Computed values

Compound & Case & Theory & Remark & ¹¹⁵In quadrupole coupling C_Q (eQV_zz/h) [MHz] \\
\hline
amorphous InZnO_x (In/Zn = 5/1) & In atom (bonded to 5 O; to 6 O without the defect; 3.75 Å from the defect) at an O vacancy holding two H (charge +2; as one H on metal and a hydroxyl; the missing O was bonded to 2 In and 1 Zn; nearest metals Zn at 1.9 Å, In at 2.3 Å, In at 2.5 Å, Zn at 2.7 Å and In at 3.4 Å) & HSE06 on r2SCAN geometries & such values missed their lab check, which had only other elements; a learned potential made the glass & 195 \\